Simulation summary

Calculations on BaAl4 in I4/mmm with r²SCAN (remark: without LO-TO splitting) yield a highest Γ-point phonon frequency of 331 cm^-1.
Calculations on CuSbAsO$_{6}$ in C2/c with r²SCAN (remark: without LO-TO splitting) yield a highest Γ-point phonon frequency of 719 cm^-1.
Calculations on C$_{2}$H$_{10}$F$_{10}$N$_{2}$Np$_{2}$ in C2/c with r²SCAN+rVV10 (remark: without LO-TO splitting) yield a highest Γ-point phonon frequency of 3302 cm^-1.
Calculations on BeP$_{2}$ in P4$_{1}$2$_{1}$2 with r²SCAN (remark: without LO-TO splitting) yield a highest Γ-point phonon frequency of 627 cm^-1.
With r²SCAN, we obtain for Ag$_{3}$MnS$_{4}$ in I$\bar{4}$2m (remark: without LO-TO splitting) a highest Γ-point phonon frequency of 387 cm^-1.
Calculations on LaCuTa$_{2}$O$_{7}$Cl in P4/mmm with r²SCAN (remark: has imaginary modes; without LO-TO splitting) yield a highest Γ-point phonon frequency of 1030 cm^-1.
Calculations on Y$_{2}$SeS$_{2}$ in Immm with r²SCAN+rVV10 (remark: without LO-TO splitting) yield a highest Γ-point phonon frequency of 313 cm^-1.
Calculations on Sr3Sc2MoO9 in C2/m with r²SCAN (remark: has imaginary modes; without LO-TO splitting) yield a highest Γ-point phonon frequency of 820 cm^-1.